Simulation summary

Compound	Symmetry	System	Method	Remark	Result
beta-Si₃N₄	-	Mg substituting for Si complexed with antisite Si on the N sublattice, charge +1, on the N site with 3 Si at 1.73 Å, atom: N with 3 Si at 1.75 to 1.88 Å and 1 Mg at 2.20 Å, 1.9 Å from the defect	r2SCAN ΔSCF	such values missed their lab check	N 1s core-level shift relative to the same site in the perfect crystal 0.32 eV; N 1s core-level binding energy shift relative to the average over N sites in the perfect crystal 0.42 eV; N 1s initial-state CLS vs. the equivalent site in defect-free bulk 0.64 eV; final-state term of the N 1s CLS (referenced to the equivalent site in the defect-free bulk) -0.32 eV
Si(100)-(2×1), with one H on each dimer atom	-	N atom (in C2H6N; bonded to 2 C, and to Si of the surface) of the adsorbed product of the step Si-H* + HfCp(NMe2)3 → Si-NMe2* + HfH(C5H5)(NMe2)2, coverage 0.85 per nm²	PBEsol ΔSCF on r2SCAN+rVV10 geometries	not checked against measurements; the product may have lower forms	nitrogen 1s core-electron binding-energy shift relative to N bonded to 2 C and Hf in gaseous HfCp(NMe2)3, averaged over 3 such atoms -0.11 eV
H-covered Ru(0001) (θ = 1 ML, fcc sites)	-	N atom (in C8H22N2Si; bonded to 2 H, C and Si) of reacted SiH2(NHtBu)2 (turned into C8H23N2Si (with H from the slab, on Ru)), coverage 0.63 per nm²	PBEsol ΔSCF on r2SCAN+rVV10 geometries	not checked against measurements; other products may be lower	core-level N 1s binding-energy shift (relative to N bonded to H, C and Si in gaseous SiH2(NHtBu)2, after adding the adsorbate-free surface's work function) 2.18 eV
Si₀.₅Ge₀.₅(100)-(2×1) with the dangling bond of every dimer atom saturated by one Cl	-	N atom (in C6H16NSi; bonded to 2 C and Si) of reacted SiH3(NiPr2) (split into C6H16ClNSi (with Cl from the slab, with no bond to the surface) and H (on Ge)), coverage 0.82 per nm²	r2SCAN ΔSCF on r2SCAN+rVV10 geometries	not checked against measurements; one random arrangement of the alloy; other products may be lower	N 1s core-level shift (CLS) referenced to N coordinated by 2 C and Si in gas-phase SiH₃(NiPr₂) -0.35 eV; initial-state component of the N 1s core-level binding energy shift, referenced to N bonded to 2 C and Si in isolated gas-phase SiH₃(NiPr₂) 0.80 eV; ΔEFS for N 1s relative to N bonded to 2 C and Si in gaseous SiH₃(NiPr₂) -1.15 eV
HfO₂(001) (monoclinic, aminated, 3.8 bridging NH₂ + 3.8 bridging OH per nm²)	-	N atom (bonded to 2 C, and to Hf of the surface) of intact adsorbed pyridine, coverage 0.95 per nm²	PBEsol ΔSCF on r2SCAN+rVV10 geometries	not checked against measurements; the surface is metastable, as it has a lower form	ΔBE(N 1s) relative to N bonded to 2 C in gaseous pyridine -0.19 eV
Si₃N₄-on-silicon system with (111) substrate orientation	-	N atom (bonded to 3 Si at 1.72 to 1.84 Å; 5.0 Å from the defect's centre; 2.9 Å into the amorphous Si3N4 from the other interface) at an N vacancy (charge +1; 4.2 Å into the amorphous Si3N4 from the interface) in a stack	HSE06 ΔSCF	atoms' shifts narrowly missed their lab check; one small model of the interface; atoms move off their sites	N 1s core-level shift with respect to the mean binding energy in the interior of a-Si₃N₄ without the defect 1.39 eV
HfZrO4	Pc	N on O's site next to Ta on Hf's site, polar orthorhombic phase, Hf and Zr in alternate (001) planes, charge 0, on the O site with 2 Hf at 2.13 to 2.25 Å and 2 Zr at 2.13 to 2.26 Å, atom: N with 1 Ta at 1.97 Å, 2 Zr at 2.12 to 2.23 Å, 1 Hf at 2.25 Å and 2 O at 2.50 to 2.51 Å, part of the defect	HSE06 ΔSCF on r2SCAN geometries	such values missed their lab check	N 1s BE shift referenced to the nitrogen-on-oxygen defect with charge -1 0.58 eV
pristine NiSi(010) in the Pnma setting with b as the smallest lattice parameter	-	N atom (bonded to C and W, and to Si of the surface) of intact adsorbed W(NtBu)2(NMe2)2, coverage 0.44 per nm²	PBEsol ΔSCF on r2SCAN+rVV10 geometries	not checked against measurements; the thin slab distorts; the surface is metastable, as it has a lower form; partly dissociated, with a bond stretched by over 18%	core-level N 1s binding-energy shift (relative to N bonded to C and W in gaseous W(NtBu)2(NMe2)2, after adding the adsorbate-free surface's work function) 0.10 eV
OH-terminated anatase TiO₂(001) (4.7 terminal OH nm⁻²)	-	N atom (in C12H30N3Ti; bonded to 2 C and Ti; one of 3 alike) of the adsorbed product of the step O-H* + Ti(NEt2)4 → O-Ti(NEt2)3* + HNEt2, coverage 0.78 per nm²	r2SCAN ΔSCF on r2SCAN+rVV10 geometries	not checked against measurements; the real surface's full reconstruction is left out; the product may have lower forms	core-level N 1s binding-energy shift (relative to N bonded to 2 C and Ti in gaseous Ti(NEt2)4) 0.20 eV; initial-state part of the N 1s shift (relative to N bonded to 2 C and Ti in gaseous Ti(NEt2)4) 1.04 eV; final-state (screening) part of the N 1s shift (relative to N bonded to 2 C and Ti in gaseous Ti(NEt2)4) -0.84 eV
F/a-SiO₂ at 4.1 F atoms nm⁻²	-	N atom (bonded to C and Mo; one of 2 alike) of intact adsorbed Mo(NtBu)2(NMe2)2, coverage 0.69 per nm²	PBEsol ΔSCF on r2SCAN+rVV10 geometries	not checked against measurements; one small patch, and a learned potential made the glass; the surface is metastable, as it has a lower form	core-level N 1s binding-energy shift (relative to N bonded to C and Mo in gaseous Mo(NtBu)2(NMe2)2) 1.02 eV